* ZB gallium arsenide, substitutional S on the As site (S_{As}), defects of charge +1 at 1 × 10²⁰ cm⁻³, no scattering by free electrons or holes: HSE06 (partly with r2SCAN force constants) + T-matrix and Boltzmann transport (remark: the same calculation in r2SCAN missed its lab check on dopants that give free carriers; the defect's scattering is probably a little low) mean phonon scattering rate at 0.5 THz due solely to defect-induced IFC changes 0.0019 ns⁻¹, mean phonon scattering rate at 1 THz due solely to defect-induced IFC changes 0.040 ns⁻¹, mean phonon scattering rate at 1.5 THz due solely to defect-induced IFC changes 0.43 ns⁻¹, mean phonon scattering rate at 2 THz due solely to defect-induced IFC changes 3.5 ns⁻¹, mean phonon scattering rate at 3 THz due solely to defect-induced IFC changes 8.1 ns⁻¹, mean phonon scattering rate at 4 THz due solely to defect-induced IFC changes 8.2 ns⁻¹
* 2H-aluminum nitride, substitutional vanadium on the Al site, defect conc. 1E20/cm³, zero charge, 2 unpaired e⁻: r2SCAN + T-matrix and Boltzmann transport (remark: this method missed its lab check; leaves out scattering by the defect's spin or reorientation) mean phonon scattering rate at 2 THz due solely to defect-induced IFC changes 0.20 ns⁻¹, mean phonon scattering rate at 3 THz due solely to defect-induced IFC changes 1.1 ns⁻¹, mean phonon scattering rate at 4 THz due solely to defect-induced IFC changes 4.7 ns⁻¹, mean phonon scattering rate at 6 THz due solely to defect-induced IFC changes 74 ns⁻¹, mean phonon scattering rate at 8 THz due solely to defect-induced IFC changes 47 ns⁻¹, mean phonon scattering rate at 12 THz due solely to defect-induced IFC changes 20 ns⁻¹
* boron nitride (BN) (F-43m, No. 216), substitutional La on the B site (La_{B}), N_defect = 1E+20 cm-3, zero defect charge: r2SCAN + T-matrix and Boltzmann transport (remark: this method missed its lab check) mean phonon scattering rate at 3 THz due solely to defect-induced IFC changes 0.75 ns⁻¹, mean phonon scattering rate at 4 THz due solely to defect-induced IFC changes 2.6 ns⁻¹, mean phonon scattering rate at 6 THz due solely to defect-induced IFC changes 17 ns⁻¹, mean phonon scattering rate at 8 THz due solely to defect-induced IFC changes 81 ns⁻¹, mean phonon scattering rate at 12 THz due solely to defect-induced IFC changes 280 ns⁻¹, mean phonon scattering rate at 16 THz due solely to defect-induced IFC changes 170 ns⁻¹
* β-gallium oxide (C2/m, No. 12), substitutional N on the O site (N_{O}), 1 × 10²⁶ m⁻³ uncharged defects, 1 unpaired electron each, on triply coordinated O sites with two tetrahedrally coordinated Ga neighbors: r2SCAN + T-matrix and Boltzmann transport (remark: this method missed its lab check; leaves out scattering by the defect's spin or reorientation) mean phonon scattering rate at 1.5 THz due solely to defect-induced IFC changes 0.095 ns⁻¹, mean phonon scattering rate at 2 THz due solely to defect-induced IFC changes 0.32 ns⁻¹, mean phonon scattering rate at 3 THz due solely to defect-induced IFC changes 1.3 ns⁻¹, mean phonon scattering rate at 4 THz due solely to defect-induced IFC changes 6.8 ns⁻¹, mean phonon scattering rate at 6 THz due solely to defect-induced IFC changes 22 ns⁻¹